DFT results

## lead metaniobate (space group R3, rhombohedral), +0.5% equibiaxial strain in (0001)
DFT-PBEsol results
cell parameter a: 10.52 Å
c lattice constant: 11.48 Å
ρ: 6.639 g/cm³
mean distance to the closest neighbouring atom: 1.974 Å
distance from lead to the closest atom in its first coordination shell: 2.301 Å
maximum distance from Pb to its first-shell neighbors: 2.940 Å
expt.: unstrained PbNb2O6 (phase not stated): density 6.6 g/cm³ (298 K)

## IGZO (space group R3m, rhombohedral), -2% equibiaxial strain in (0001)
DFT-PBE results
cell parameter a: 3.293 Å
c lattice constant: 26.64 Å
ρ: 6.250 g/cm³
mean distance to the closest neighbouring atom: 2.001 Å
distance from indium to the closest atom in its first coordination shell: 2.202 Å
maximum distance from In to its first-shell neighbors: 2.203 Å
expt.: InGaZnO4 (R-3m): density 6.1 g/cm³ (single crystal, epitaxial film, X-ray reflectivity)

## Hf2TiN3 (space group P-3m1), +4.5% biaxial strain in the (0001) plane
DFT-PBE results
cell parameter a: 3.302 Å
c lattice constant: 7.412 Å
ρ: 10.61 g/cm³
mean distance to the closest neighbouring atom: 2.257 Å
maximum distance from N to its first-shell neighbors: 2.320 Å
(0001) out-of-plane strain: -3.182 %

## Ge2O8SiSn (space group Pmmm, orthorhombic)
DFT-PBE results
cell parameter a: 2.937 Å
unit-cell edge length b: 6.413 Å
c lattice constant: 6.422 Å
ρ: 5.765 g/cm³
mean distance to the closest neighbouring atom: 1.889 Å